First-principles data

Q: What does transition-state theory on r2SCAN+rVV10 give for the reaction N-H* + Ru(tmm)(CO)3 → N-Ru(CO)3(tmm·H)* (Ru(tmm)(CO)3 = tricarbonyl(trimethylenemethane)ruthenium) at a full inhibitor layer of pinacolborane (bound by HBpin + H* → BC6H12O2* + H2; 1.7 per nm²), less one molecule per cell, on amorphous Si₃N₄, surface groups: 4.3 NH₂/nm² + 4.3 NH/nm² (10 Pa gas pressure, 1.16 nm² cell) (remark: not checked against measurements; its edge-sharing tetrahedra may be unusually reactive; one patch of a glass that a learned potential made; the product can fall back, so it assumes a further step that takes 1 s; the slab has a lower form; with estimated vibrations)?
A: The log10(r_net / s⁻¹) per site at 150 °C, competing reactions neglected is -11.5, the log10(r_net / s⁻¹) per site at 250 °C, competing reactions neglected is -11.9 and the log10(r_net / s⁻¹) per site at 350 °C, competing reactions neglected is -12.1.

Task: estimate the RPBE//r2SCAN+rVV10 result for H2O adsorbed on a full inhibitor layer of 3-hexyne (bound by hexyne → C6H9* + ½ H2; 3.0 per nm²) on clean Pt(111) (1.67 nm² supercell) (remark: r2SCAN+rVV10 missed its lab check on layers' densities and losses).
Answer: molecular ΔE_ads (negative for binding) 0.11 eV

Q: What does rev-vdW-DF2//r2SCAN+rVV10 give for the reaction O-H* + Ti(NMe2)4 → O-Ti(NMe2)3* + HNMe2 (Ti(NMe2)4 = tetrakis(dimethylamido)titanium) on native-oxide model for ruthenium consisting of a disordered RuO₂ layer on Ru(0001) with 3.8 OH per square nanometre (1.57 nm² supercell) (remark: r2SCAN+rVV10 missed its lab check on barriers; a structure isn't fully relaxed; includes a change of the surface's moments; includes a rearrangement of the surface; its electronic state is in doubt; one patch of a glass that a learned potential made)?
A: The reaction barrier from the adsorbed state is 0.45 eV.

Q: What does rev-vdW-DF2//r2SCAN+rVV10 give for bis(cyclopentadienyl)ruthenium adsorbed on Si(100)-(2×1), with one NH2 and one H on each dimer, and every NH2 on the same side of the row (1.18 nm² cell) (remark: not checked against measurements)?
A: The molecular ΔE_ads (negative for binding) is -0.61 eV.

Task: estimate the transition-state theory on rev-vdW-DF2//r2SCAN+rVV10 result for the reaction HfCl4 → HfCl3* + Cl* at a full inhibitor layer of pinacolborane (bound by HBpin + H* → BC6H12O2* + H2; 3.3 per nm²), less one molecule per cell, on amorphous HfO2 with 6.7 OH per nm² (1.19 nm² cell, gas at 10 Pa) (remark: not checked against measurements; from a constrained structure, not a true saddle; one patch of a glass that a learned potential made; the product can fall back, so it assumes a further step that takes 1 s; the top may be a constrained point on the way into the layer; with estimated vibrations).
Answer: log10(r_net / s⁻¹) per site at 150 °C, competing reactions neglected -4.8, log10(r_net / s⁻¹) per site at 250 °C, competing reactions neglected -6.5 and log10(r_net / s⁻¹) per site at 350 °C, competing reactions neglected -7.6

Task: estimate the transition-state theory on HSE06-D3(BJ)//r2SCAN+rVV10 result for bis(ethylcyclopentadienyl)ruthenium adsorbed on a full inhibitor layer of 3-hexyne (bound by hexyne + H* → C6H11*; 2.8 per nm²) on Cu2O(100) with 5.6 bridging OH per nm² (a model of copper's native oxide) (1.43 nm² cell, gas at 10 Pa) (remark: not checked against measurements; with estimated vibrations).
Answer: log10 of the equilibrium fractional coverage by the intact molecule at 250 °C, ignoring reactions -8.0

Q: What does transition-state theory on optB88-vdW//r2SCAN+rVV10 give for the reaction [C4H9S]* + Mo(C6H6)2 → [C4H9S]Mo(C6H6)* + C6H6 at a full inhibitor layer of butanethiol (bound by BuSH → C4H9S* + ½ H2; 6.1 per nm²) on clean W(110) (10 Pa gas pressure, 1.48 nm² cell) (remark: not checked against measurements; a structure isn't fully relaxed; from a constrained structure, not a true saddle; the final products' energy is unknown; with estimated vibrations)?
A: The log10(r_net / s⁻¹) per site at 150 °C, competing reactions neglected is -102.0, the log10(r_net / s⁻¹) per site at 250 °C, competing reactions neglected is -82.6 and the log10(r_net / s⁻¹) per site at 350 °C, competing reactions neglected is -69.4.

Q: What does rev-vdW-DF2//r2SCAN+rVV10 give for the reaction O-H* + Ru(cymene)(chd) → O-Ru(chd)(cymene·H)* (Ru(cymene)(chd) = (1,3-cyclohexadiene)(p-cymene)ruthenium) on wurtzite CoO(0001) with 5.7 bridging OH per nm² (a model of native cobalt oxide) (1.40 nm² supercell) (remark: r2SCAN+rVV10 missed its lab check on barriers; a lower path may exist; this method nearly closes the oxide's gap)?
A: The reaction barrier from the adsorbed state is 1.70 eV and the transition-state energy relative to the separated reactants is 0.75 eV.